DFT results

According to the study of doping limits (r2SCAN, against HSE06's band edges), TlMgF₃ fluoroperovskite has an upper limit of the Fermi level under n-type doping, measured down from the CBM of 1.80 eV.
At the the study of doping limits (r2SCAN, against HSE06's band edges) level, La2SnO5 (Pnma) shows an upper limit of the Fermi level under n-type doping, measured down from the CBM of 1.36 eV and a p-type doping limit above the VBM of 1.50 eV.
According to the study of doping limits (r2SCAN, against HSE06's band edges), Ge1 Pt1 S1 (#29) has an upper limit of the Fermi level under n-type doping, measured down from the CBM of -0.80 eV, a p-type doping limit above the VBM of -0.40 eV and a min(n-type doping limit below CBM, p-type doping limit above VBM) of -0.80 eV.
According to the study of doping limits (r2SCAN+rVV10, against HSE06's band edges), Cu3 Ga3 Hg2 Te8 (#81) has an upper limit of the Fermi level under n-type doping, measured down from the CBM of 0.412 eV and a p-type doping limit above the VBM of -0.13 eV.
According to the study of doping limits (r2SCAN+rVV10, against HSE06's band edges), CuAlTe2 (I-42d) has an upper limit of the Fermi level under n-type doping, measured down from the CBM of 1.437 eV and a p-type doping limit above the VBM of -0.33 eV.
At the the study of doping limits (r2SCAN+rVV10, against HSE06's band edges) level, O4 Sn3 (#14) shows an upper limit of the Fermi level under n-type doping, measured down from the CBM of -0.30 eV, a p-type doping limit above the VBM of 0.10 eV and a min(n-type doping limit below CBM, p-type doping limit above VBM) of -0.30 eV.
According to the study of doping limits (r2SCAN+rVV10, against HSE06's band edges), Ag2 Hg1 Se3 Sn1 Te1 (#8) has an upper limit of the Fermi level under n-type doping, measured down from the CBM of -0.22 eV, a p-type doping limit above the VBM of 0.12 eV and a min(n-type doping limit below CBM, p-type doping limit above VBM) of -0.22 eV.
According to the study of doping limits (r2SCAN+rVV10, against HSE06's band edges), NaInTe2 (I4/mcm) has an upper limit of the Fermi level under n-type doping, measured down from the CBM of 0.16 eV, a p-type doping limit above the VBM of -0.11 eV and a min(n-type doping limit below CBM, p-type doping limit above VBM) of -0.11 eV.
According to the study of doping limits (r2SCAN+rVV10, against HSE06's band edges), S5 Sn2 Tl2 (#15) has an upper limit of the Fermi level under n-type doping, measured down from the CBM of 0.203 eV and a p-type doping limit above the VBM of 0.31 eV.
According to the study of doping limits (r2SCAN+rVV10, against HSE06's band edges), Se3 Te1 Zn4 (#160) has an upper limit of the Fermi level under n-type doping, measured down from the CBM of -0.09 eV and a p-type doping limit above the VBM of -0.86 eV.
According to the study of doping limits (r2SCAN, against HSE06's band edges), Ca1 Ga1 O4 Sc1 (#160) has an upper limit of the Fermi level under n-type doping, measured down from the CBM of 1.08 eV and a p-type doping limit above the VBM of 3.74 eV.
At the the study of doping limits (r2SCAN, against HSE06's band edges) level, Cu1 Na1 Se3 Zr1 (#63) shows an upper limit of the Fermi level under n-type doping, measured down from the CBM of 0.17 eV and a p-type doping limit above the VBM of -0.43 eV.
According to the study of doping limits (r2SCAN, against HSE06's band edges), beta-Mg₂Si has an upper limit of the Fermi level under n-type doping, measured down from the CBM of -0.67 eV and a p-type doping limit above the VBM of -0.31 eV.
According to the study of doping limits (r2SCAN+rVV10, against HSE06's band edges), K2ZnTe2 (Ibam) has an upper limit of the Fermi level under n-type doping, measured down from the CBM of 0.71 eV, a p-type doping limit above the VBM of -0.04 eV and a larger of the doping-limit offsets E_C − E_lim(n) and E_lim(p) − E_V of 0.71 eV.
According to the study of doping limits (r2SCAN, against HSE06's band edges), Al1 C1 O1 Sc1 (#186) has an upper limit of the Fermi level under n-type doping, measured down from the CBM of -0.59 eV, a p-type doping limit above the VBM of 0.36 eV and a min(n-type doping limit below CBM, p-type doping limit above VBM) of -0.59 eV.
According to the study of doping limits (r2SCAN, against HSE06's band edges), Hf1 O5 Y2 (#63) has an upper limit of the Fermi level under n-type doping, measured down from the CBM of 0.60 eV and a p-type doping limit above the VBM of 2.01 eV.